{"formula": "LaYAlSi", "sg": "#38", "xc": "DFT-r2SCAN", "shear modulus [GPa]": 44.3, "Young's modulus [GPa]": 109, "Poisson ratio": 0.23, "density [g/cm³]": 4.58, "hydrostatic bulk modulus [GPa]": 66.0, "universal anisotropy index": 0.29}
{"formula": "CsTlCuCl4", "sg": "#11", "xc": "r2SCAN+U+rVV10", "magnetic moment [μB/atom]": 0.00}
{"formula": "KAuZrS3", "sg": "#11", "xc": "DFT-r2SCAN", "formation energy [eV/atom]": -1.34}
{"formula": "Na2Tl3Br5", "sg": "#12", "xc": "DFT-HSE06", "calculated band gap [eV]": 3.17}
{"formula": "Ba3Yb2MoO9", "sg": "#164", "xc": "DFT-r2SCAN", "calculated band gap [eV]": 0.83}
{"formula": "BaIn2Bi", "sg": "#123", "xc": "r2SCAN+rVV10", "interband ε2 (3 eV)": 7.5, "interband ε2 (5 eV)": 4.5}
{"formula": "Ca3Ag2Al4", "sg": "#12", "xc": "DFT-r2SCAN", "field gradient Vzz (Ag) [×10²¹ V/m²]": 14.4, "field gradient's asymmetry (Ag)": 0.04}
{"formula": "HfTaC", "sg": "#62", "xc": "DFT-r2SCAN", "remark": "metallic, and in good metals electrons carry most of the heat", "bulk over shear modulus": 1.60, "longitudinal sound speed [km/s]": 5.32, "transverse sound speed [km/s]": 3.11, "mean sound speed [km/s]": 3.45, "Debye temperature [K]": 417, "minimum lattice thermal conductivity [W/(m K)]": 1.1}
{"formula": "C12H11BrO4S", "sg": "#2", "xc": "r2SCAN+rVV10", "formation energy [eV/atom]": -0.24}
{"formula": "RbKYb2P2", "sg": "#99", "xc": "r2SCAN+rVV10", "electrons per atom (filled shells, Rb 4p)": 5.9, "band centre from the valence band top (filled shells, Rb 4p) [eV]": -13.36, "electrons per atom (filled shells, K 3p)": 6.0, "band centre from the valence band top (filled shells, K 3p) [eV]": -16.29, "electrons per atom (filled shells, Yb 5d)": 1.6, "electrons per atom (filled shells, Yb 4f)": 13.8}
{"formula": "Ni4PdIn", "sg": "#216", "xc": "DFT-r2SCAN", "mean Bader basin volume (Ni) [Å³]": 11.3, "mean Bader basin volume (Pd) [Å³]": 16.2, "mean Bader basin volume (In) [Å³]": 14.5}
{"formula": "ScMgNiZn", "sg": "#216", "xc": "DFT-r2SCAN", "mean Bader charge (Sc) [e]": 1.46, "mean Bader charge (Mg) [e]": 1.55, "mean Bader charge (Ni) [e]": -1.68, "mean Bader charge (Zn) [e]": -1.32}
{"formula": "ScTiP", "sg": "#129", "xc": "DFT-r2SCAN", "elastic constant (C11) [GPa]": 199, "elastic constant (C12) [GPa]": 102, "elastic constant (C13) [GPa]": 73.4, "elastic constant (C33) [GPa]": 243, "elastic constant (C44) [GPa]": 86.8, "elastic constant (C66) [GPa]": 109}
{"formula": "Ba2Zn2SbAsF2", "sg": "#99", "xc": "r2SCAN + spin-orbit coupling", "r2SCAN gap with the coupling [eV]": 0.00}
{"formula": "SrMg5Si2", "sg": "#71", "xc": "DFT-r2SCAN", "states at the Fermi level per eV per atom of its element (Sr 4d)": 0.38, "states at the Fermi level per eV per atom of its element (Si 3p)": 0.31}
{"formula": "CsNaCdCl4", "sg": "P21/m", "xc": "DFT-HSE06", "calculated least direct gap [eV]": 5.26, "calculated band gap with spin-orbit coupling [eV]": 5.25}